Calculated properties

Task: estimate the DFT-r2SCAN result for a Si dangling bond (backed by two Si and one Ge, a model of the Pb1 centre) with added H near the interface of SiO2 on Si0.75Ge0.25(001) strained to Si (1.0 Å into the Si0.75Ge0.25 from interface 1) (remark: one site in one model; a lower structure may be missing; the same calculation in HSE06 missed its lab check).
Answer: binding energy (positive if bound) relative to interstitial H 8.3 Å into the Si0.75Ge0.25 (Fermi level at the VBM of Si0.75Ge0.25) 2.28 eV, binding energy (positive if bound) relative to interstitial H 8.3 Å into the Si0.75Ge0.25 (Fermi level at mid-gap of Si0.75Ge0.25) 2.49 eV and binding energy (positive if bound) relative to interstitial H 8.3 Å into the Si0.75Ge0.25 (Fermi level at the CBM of Si0.75Ge0.25) 2.20 eV